Crystal; System; Theory; Remark; Result
bare Ru(0001); "surface Ru atom (bonded to 9 Ru, and to O of the adsorbate; 0.1 Å above the adsorbate-free surface's top heavy atom; one of 4 alike) beside the adsorbed product of the step MoO2Cl2 → MoOCl2* + O*, coverage 0.99 per nm²"; r2SCAN ΔSCF on r2SCAN+rVV10 geometries; "its lab check passed, but had no case like this; the product may have lower forms"; "Fermi-referenced Ru 3d5/2 XPS binding energy calibrated to a single measured peak 279.91 eV; Ru 3d5/2 CLS relative to the substrate component -0.09 eV; initial-state part of BE(Ru 3d5/2) − BE(substrate Ru 3d5/2) 0.03 eV; final-state term of ΔEB(Ru 3d5/2) relative to the substrate peak -0.12 eV"
bare RuAl(110); "surface Ru atom (bonded to H, 6 Al and 4 Ru, and to As of the adsorbate; 0.1 Å above the adsorbate-free surface's top heavy atom; one of 2 alike) beside reacted AsH3 (split into AsH (on Al and Ru) and 2 × H (on Ru)), coverage 1.00 per nm²"; PBEsol ΔSCF on r2SCAN+rVV10 geometries; "its lab check passed, but had no case like this; its calibration, in a metal, may not carry over; other products may be lower"; Fermi-referenced Ru 3d5/2 XPS binding energy calibrated to a single measured peak 278.99 eV